First-principles data

| crystal | space group | theory | magnetic moment [μB/atom] |
|---|---|---|---|
| Fe2Co2Ni3Pt | Fmmm | MVS | 1.53 |
| RbCrSe2 | R3m | HISS | 0.75 |